First-principles data

We ran rev-vdW-DF2 on a sheet of NbS2H (two layers, turned 180°, S over S) and found that its computed energy gap is 2.1 eV.
We ran HSE06 on V6MoFe in Pm-3 and found that its volume per atom is 13 A^3/atom.
We ran MVS on CaLaTeSe in P4/mmm (1/1 superlattice) and found that its DOS within ~0.4 eV of EF is 0.377 states/eV per atom.
When CaIrPtSiGe in Pmm2 (1/1 superlattice) is calculated with SevenNet-0 (machine-learned potential), the Debye temperature ΘD from the average sound velocity is 195.0 K.